[RPBE + transition-state theory with a kT/h prefactor] O vacancy near the interface of SiO₂ on Si-strained Si₀.₇₅Ge₀.₂₅(001), 0.9 Å into the Si0.75Ge0.25 from interface 1, total charge 0, reaction: Si-Si + HF → Si-F + H-Si (remark: one path at one site in one model; the reactants have a lower arrangement; not checked against measurements): log10 kf (kf in s⁻¹, ZPE-corrected) at 125 °C = 3.7, log10 kf (kf in s⁻¹, ZPE-corrected) at 400 °C = 7.7
[r2SCAN + transition-state theory with a kT/h prefactor] O vacancy near the interface of SiO₂ on the polar faces of 4H-SiC, 0.9 Å into the amorphous SiO2 from interface 1, the Si face, (0001), of 4H-SiC against SiO2, total charge +1, reaction: Si-H-Si → Si-Si + H on a nearby anion (remark: one path at one site in one model; not checked against measurements): log10 kf (kf in s⁻¹, ZPE-corrected) at 125 °C = -16.7, log10 kf (kf in s⁻¹, ZPE-corrected) at 400 °C = -4.3
[HISS + transition-state theory with a kT/h prefactor] V_O near the interfaces of a HfO₂/SiO₂ bilayer on Si(001), 0.3 Å into the Si from interface 1, the upper (001) face of Si against SiO2, total charge 0, reaction: Si-Si + H2O → Si-OH + H-Si (remark: one path at one site in one model; not checked against measurements): log10 kf (kf in s⁻¹, ZPE-corrected) at 125 °C = -29.8, log10 kf (kf in s⁻¹, ZPE-corrected) at 400 °C = -12.1, common logarithm of the zero-point-corrected back-reaction rate in s⁻¹ at 125 °C = -9.7, common logarithm of the zero-point-corrected back-reaction rate in s⁻¹ at 400 °C = -0.2
[HISS + transition-state theory with a kT/h prefactor] Si(110)/SiO₂ system, Si dangling bond (backed by three Si, a centre of the Pb family) near the interface, 0.9 Å into the Si from interface 1, total charge 0, reaction: Si• + HF → Si-F + H (remark: one path at one site in one model; the released atom ends up bonded, not free; not checked against measurements): log10 kf (kf in s⁻¹, ZPE-corrected) at 125 °C = 0.7, log10 kf (kf in s⁻¹, ZPE-corrected) at 400 °C = 5.9, common logarithm of the zero-point-corrected back-reaction rate in s⁻¹ at 125 °C = -2.3, common logarithm of the zero-point-corrected back-reaction rate in s⁻¹ at 400 °C = 4.2
[HSE06 + transition-state theory with a kT/h prefactor] near-interface oxygen vacancy in a-SiO₂/a-InGaZnO₄, structural model 2, 1.3 Å into the amorphous InGaZnO4 from interface 2, total charge +1, reaction: H in the O vacancy → the vacancy + H on a nearby anion (remark: one path at one site in one model; not checked against measurements): log10 kf (kf in s⁻¹, ZPE-corrected) at 125 °C = -0.8, log10 kf (kf in s⁻¹, ZPE-corrected) at 400 °C = 5.0
[r2SCAN + transition-state theory with a kT/h prefactor] a regular Ge-Ge bond near the interface of nitrided GeO2 on Ge(001), 1.1 Å into the Ge from interface 2, total charge 0, reaction: Ge-Ge + H2 → Ge-H + H-Ge (remark: one path at one site in one model; not checked against measurements): log10 kf (kf in s⁻¹, ZPE-corrected) at 125 °C = -18.9, log10 kf (kf in s⁻¹, ZPE-corrected) at 400 °C = -5.7, common logarithm of the zero-point-corrected back-reaction rate in s⁻¹ at 125 °C = -8.1, common logarithm of the zero-point-corrected back-reaction rate in s⁻¹ at 400 °C = 0.7
[HSE06 + transition-state theory with a kT/h prefactor] an N vacancy near the interface of Si3N4 on the polar faces of GaN, 1.4 Å into the amorphous Si3N4 from interface 2, the N face, (000-1), of GaN against Si3N4, total charge +1, reaction: the N vacancy + H2 → 2 H on its cations (remark: one path at one site in one model; the bonds that change differ from those named; the reactants have a lower arrangement; not checked against measurements): log10 kf (kf in s⁻¹, ZPE-corrected) at 125 °C = 3.0, log10 kf (kf in s⁻¹, ZPE-corrected) at 400 °C = 7.3
[RPBE + transition-state theory with a kT/h prefactor] oxygen vacancy near the a-HfO₂/a-InGa₃Zn₂O₈ interface, 2.5 Å into the amorphous InGa3Zn2O8 from interface 1, total charge 0, reaction: the O vacancy + H2 → 2 H on its cations (remark: one path at one site in one model; not checked against measurements): log10 kf (kf in s⁻¹, ZPE-corrected) at 125 °C = -5.9, log10 kf (kf in s⁻¹, ZPE-corrected) at 400 °C = 2.0, common logarithm of the zero-point-corrected back-reaction rate in s⁻¹ at 125 °C = -1.7, common logarithm of the zero-point-corrected back-reaction rate in s⁻¹ at 400 °C = 4.5